## thermal ALD of Ni on Ni(111) from Ni(tmeda)Cl2, then NH3, then H2, doses: 10 Pa for 2 s then 100 Pa for 10 s then 100 Pa for 10 s, with 5 s purges, tmeda: tetramethylethylenediamine
a mean-field microkinetic model on r2SCAN+rVV10//rev-vdW-DF2 (worse than guessing on published processes) results
remark: this model missed its lab check; the model has no sink for the precursor's carbon, so any that stays limits growth; the precursor may be bound too weakly, as this method favours another spin; no growth of Ni; that may be false, as this functional puts deposition too far uphill
net Ni atom uptake per ALD cycle at 100 °C: 0.0052 atoms/nm²
net Ni atom uptake per ALD cycle at 200 °C: 0.00 atoms/nm²

## sequential thermal exposure of Ni/Si-terminated NiSi(010) (axes b < a < c) to NiCl$_2$, then SiCl$_4$, then H$_2$ for NiSi ALD, doses: 10 Pa for 2 s then 100 Pa for 10 s then 100 Pa for 10 s, with 5 s purges
a mean-field microkinetic model on r2SCAN+rVV10//rev-vdW-DF2 (worse than guessing on published processes) results
remark: this model missed its lab check; growth may be false or begin too cold, as the functionals may put it too far downhill; growth from the precursor alone may be false; saturation is unsure, as dense layers rebuild the surface; self-limited growth, off the film's composition; the amount may depend on the film's assumed reach
net Ni atom uptake per ALD cycle at 400 °C: 0.63 atoms/nm²
net Si atom uptake per ALD cycle at 400 °C: 0.21 atoms/nm²